Simulation summary

Compound & Case & Functional & Remark & Ca segregation energy relative to the film centre, negative when favourable [eV per Ca] \\
\hline
freestanding ZrO2 membrane with (101) faces and 6 cation layers, derived from the tetragonal P42/nmc polymorph & bare slab with 1 Ca replacing surface-layer Zr and 1 oxygen vacancy per 45 Å² in-plane cell, indices in the 3.6 × 3.6 × 5.2 Å basis & r2SCAN on r2SCAN+rVV10 geometries & the same calculation in r2SCAN+rVV10 missed its lab check; the doped film is only metastable with the dopants in the middle; includes a rearrangement of a face with the dopants in the middle & -1.465 \\